First-principles data

* the reaction RuO3* → RuO2* + O* on Ru(0001): optB88-vdW//rev-vdW-DF2 (remark: the same calculation in rev-vdW-DF2 missed its lab check; the saddle has no imaginary mode on a rigid slab) activation barrier relative to the adsorbed reactant 0.34 eV, energy of the activated complex relative to the reactant in the gas phase -4.53 eV